DFT results

Q: What does mBEEF give for Cr2Ir (Cmcm, #63) (+1.5% isotropic strain within the (001) plane)?
A: The calculated band gap is 0.00 eV.

Task: estimate the r²SCAN result for SnGeO3 (P-31m, #162).
Answer: effective mass of electrons 0.50 mₑ

Q: What does r²SCAN give for HfZr3Sb2As2 (P3m1, #156)?
A: The B0 is 115 GPa.

Q: What does vdW-DF-cx give for BaSrHf2O6 (P4/mmm, #123) (remark: doubtful: it includes the strain energy of another functional's geometry)?
A: The formation energy from the elements is -3.68 eV atom⁻¹.

Task: estimate the PBEsol+DMFT result for WIrCoCu (F-43m, #216).
Answer: calculated band gap 0.00 eV

Task: estimate the HSE result for Cs2US4 (I4/mmm, #139).
Answer: B0 25 GPa

Q: What does GGA-PBEsol give for CsRhS2 (R-3m, #166)?
A: The average volume per atom is 21.6 Å^3/atom.

Task: estimate the r²SCAN result for Fe2Ni7 (P-62m, #189) (-1.2% isotropic strain within the (10-10) plane).
Answer: average volume per atom 10.7 Å^3/atom

Task: estimate the r²SCAN result for ordered Ta0.25Nb0.75C (Pm-3m, #221).
Answer: D_calc 9.393 g/cc, average distance from each atom to its closest neighbor 2.239 Å, a-axis lattice constant 4.477 Å and ⟨dNN⟩ (Nb site, 6-fold coordination) 2.239 Å

Task: estimate the PET-MAD-S 1.6 (machine-learned potential) result for Hg4Cd2SeTe5 (Cm).
Answer: B0 40 GPa

Task: estimate the HSE06+D3 result for C14H18Au2Cl4N2 (C2/m, #12) ((001) biaxial strain, ε∥ = +1.5%, ε⊥ = 0).
Answer: average distance from each atom to its closest neighbor 1.301 Å, min. Cl–1NN distance 2.285 Å and longest Cl bond length in the first coordination shell 2.759 Å

Q: What does WC give for Ba2Lu2O5 (P4/mmm, #123) (remark: doubtful)?
A: The orientationally averaged effective hole mass (harmonic average) is 1.274 mₑ.